First-principles data

A15 IrMo3, at a pressure of 7.5 GPa / r²SCAN / lowest optical phonon at the zone centre (negative if imaginary): 90.55 cm⁻¹
BaCdOSe [P63mc] / r2SCAN+rVV10 / volume: 25.0 Å³/atom
AlIr3Pb2 [No. 123] / PET-OMAD-S (machine-learned potential) (remark: without LO-TO splitting) / highest zone-center phonon: 339 cm-1
C2GeMo4Zn [No. 187] / r²SCAN / volume: 13.2 Å³/atom
ordered LiTa0.5Nb0.5O2 [No. 187], SL with (m, n) = (1, 1) / PBEsol+DMFT / calculated band gap: 1.72 eV
B19 PtV [No. 51] / r²SCAN (remark: without LO-TO splitting) / highest zone-center phonon: 260 cm-1
AlCo3V2 [No. 123] / HSE / density of states within about 0.2 eV of the Fermi level: 0.263 states/eV per atom / spin polarisation near the Fermi level: 37.85 % / shear modulus (Hill average): 90.82 GPa / Young's modulus (Hill average): 229.8 GPa / elastic constant C11: 282.0 GPa / elastic constant C12: 119.0 GPa
D019 Ir3Mo / r²SCAN / lowest optical phonon at the zone centre (negative if imaginary): 101.0 cm⁻¹
La2PdSi3 [No. 25], +3% biaxial (001) strain at constant perpendicular cell length / HSE / density of states within about 0.2 eV of the Fermi level: 0.281 states/eV per atom / energy relative to the unstrained cell: 23.33 meV/atom / mean in-plane stress, positive in tension: 5.412 GPa
AlBiCdTe [No. 160] / HSE / calculated smallest direct gap: 0.545 eV / hole mass (harmonic mean over directions): 0.076 m_e
Al3Ga2InSb6 [No. 156], -2% equibiaxial strain in (11-20) / r2SCAN50 / calculated smallest direct gap: 2.766 eV
In8SnPb [C2/m] / vdW-DF / calculated band gap: 0.00 eV